Calculated properties

Crystal  System  Functional  Remark  ¹⁷O quadrupolar coupling constant C_Q [MHz]  Electric field gradient asymmetry parameter
amorphous In-Ga-Zn-O (In:Ga:Zn = 1:3:2)  O atom (bonded to 2 Ga and 1 Zn at 1.85 to 1.93 Å), undefected host, quenched structure no. 7  r²SCAN  such values missed their lab check; a learned potential made the glass  5.44  0.60